{"compound": "antiperovskite Sc3InN", "space_group": "No. 221", "system": "point defect Li(In), sublattice concentration 1/8", "method": "DFT (r2SCAN)", "density of electronic states g(E) within roughly 0.4 eV on either side of the Fermi level [states/eV per atom]": 0.458}
{"compound": "CdSn2Te3", "space_group": "No. 139", "method": "DFT (r2SCAN)", "density of electronic states g(E) within roughly 0.4 eV on either side of the Fermi level [states/eV per atom]": 0.185}
{"compound": "SnSTe", "space_group": "I41md", "system": "neutral S-on-Sn antisite, 24-atom cell", "method": "DFT (r2SCAN)", "density of electronic states g(E) within roughly 0.4 eV on either side of the Fermi level [states/eV per atom]": 0.243}
{"compound": "PaRu2In", "space_group": "No. 139", "system": "with -0.8% equibiaxial strain applied parallel to (001)", "method": "DFT (LDA)", "remark": "doubtful: the average over energy may be far from the value at the Fermi level itself, and can even change the other way", "density of electronic states g(E) within roughly 0.4 eV on either side of the Fermi level [states/eV per atom]": 1.008}
{"compound": "TaMoIr2", "space_group": "No. 123", "method": "DFT (PBEsol)", "density of electronic states g(E) within roughly 0.4 eV on either side of the Fermi level [states/eV per atom]": 0.766}
{"compound": "SrLaNiO4", "space_group": "No. 107", "method": "r2SCAN+rVV10", "density of electronic states g(E) within roughly 0.4 eV on either side of the Fermi level [states/eV per atom]": 0.118, "spin polarization near E_F [%]": 92.55, "largest single-site spin moment (m_max) [μ_B]": 1.005}
{"compound": "Hf2ZrTiSe8", "space_group": "P2/m", "system": "Y substituting for Hf, 1 in 6", "method": "rVV10", "density of electronic states g(E) within roughly 0.4 eV on either side of the Fermi level [states/eV per atom]": 0.195}
{"compound": "Au8Cu3", "space_group": "No. 12", "system": "neutral point defect H(i), supercell of 33 atoms", "method": "rev-vdW-DF2", "density of electronic states g(E) within roughly 0.4 eV on either side of the Fermi level [states/eV per atom]": 0.295}
{"compound": "LaYIn6", "space_group": "P4/mmm", "system": "Sr substituting for La, 1 in 4", "method": "r2SCAN+SOC", "density of electronic states g(E) within roughly 0.4 eV on either side of the Fermi level [states/eV per atom]": 0.439}
{"compound": "La2RhPtP2", "space_group": "No. 156", "method": "DFT (PBEsol)", "density of electronic states g(E) within roughly 0.4 eV on either side of the Fermi level [states/eV per atom]": 0.467}
{"compound": "rocksalt hafnium nitride", "system": "point defect Pt(Hf), sublattice concentration 1/16", "method": "optB86b-vdW", "density of electronic states g(E) within roughly 0.4 eV on either side of the Fermi level [states/eV per atom]": 0.295}
{"compound": "MoPd12Au3", "space_group": "No. 123", "system": "neutral point defect Au(Pd) (site 4 of 5), supercell of 32 atoms", "method": "DFT (r2SCAN)", "density of electronic states g(E) within roughly 0.4 eV on either side of the Fermi level [states/eV per atom]": 0.988}